compound & symmetry & functional & bulk elastic modulus [GPa] \\
\hline
cubic LiSr$_2$CN$_2$I$_3$ & No. 227 & r2SCAN & 37 \\
tetragonal cobalt gallium tungsten oxide CoGaWO$_6$ & No. 102 & r²SCAN+U & 242 \\
rhombohedral Pb$_3$Sb$_2$Te$_2$S$_4$ & No. 166 & r²SCAN+rVV10 & 40 \\
tetragonal lanthanum cobalt zinc antimonide La$_2$CoZnSb & No. 123 & r²SCAN+rVV10 & 69 \\
Sr2Ca6RhAg & Fm-3m & r2SCAN & 23 \\
Mg3Zr2 & R-3m & r2SCAN & 58 \\
La2Pd2Al & Immm & r2SCAN & 82 \\
hexagonal Ca-Mg-In compound CaMg$_2$In$_3$ & No. 194 & r2SCAN & 40 \\
Y2MnO2Se2 & P-4m2 & r2SCAN & 77 \\
orthorhombic cesium copper sulfide CsCuS$_4$ & No. 19 & r²SCAN+rVV10 & 21 \\
monoclinic Ni-Rh-Zn compound Ni$_8$Rh$_2$Zn & No. 12 & r2SCAN & 211 \\
hexagonal yttrium chromium germanide YCrGe$_3$ & No. 194 & r2SCAN & 86 \\
hexagonal strontium palladium gold phosphide Sr$_2$PdAuP$_2$ & No. 187 & r2SCAN & 76 \\
Ca3Ru2Zn9 & Immm & r2SCAN & 66 \\
orthorhombic V-W-Ni-Ir compound VWNiIr & No. 47 & r2SCAN & 291 \\
tetragonal sodium manganese oxide Na$_2$Mn$_2$O$_3$ & No. 96 & r²SCAN+U & 73 \\
tetragonal cesium lithium zinc sulfide CsLiZnS$_2$ & No. 119 & r2SCAN & 33 \\
SrCa3Pt4 & P4/mmm & r2SCAN & 74 \\
Nb2RhIr3 & Cmmm & r2SCAN & 297 \\
orthorhombic Fe-Co-Sn compound FeCo$_2$Sn$_3$ & No. 51 & r2SCAN & 102 \\
tetragonal Rh$_4$La$_2$Ge$_3$As & No. 115 & r2SCAN & 140 \\
monoclinic Ga$_2$Si$_2$O$_7$ & No. 14 & r2SCAN & 130 \\
Sr3MoN4 & C2/c & r2SCAN & 74 \\
monoclinic lanthanum silver carbide LaAgC & No. 12 & r2SCAN & 66 \\
hexagonal scandium iridium boride ScIr$_3$B$_2$ & No. 191 & r2SCAN & 273 \\
GaSi64 & P-43m & r2SCAN & 95 \\
hexagonal TiHfSbP & No. 186 & r2SCAN & 123 \\
tetragonal Hf-Pd-Au compound HfPd$_4$Au$_4$ & No. 139 & r2SCAN & 169 \\
La3ZnAlS7 & P6_3 & r2SCAN & 59 \\
tetragonal Fe-Pt compound FePt$_4$ & No. 87 & r2SCAN & 247 \\
monoclinic Cr-Pt-Ga compound CrPtGa & No. 8 & r2SCAN & 149 \\
rhombohedral Ca-Ir-Ga compound Ca$_2$Ir$_3$Ga & No. 166 & r2SCAN & 149 \\